First-principles data

Compound	Space group	Functional	Computed E_gap (HOMO-LUMO) [eV]
ordered Ta0.25Nb0.75P	Cm	optB88-vdW	0.000